First-principles data

MACE-MPA-0 (machine-learned potential) run on orthorhombic HfTa2C3(0 1 0) (Immm), 9.0 Å thin film finished: surface energy σ = 1.99 J/m2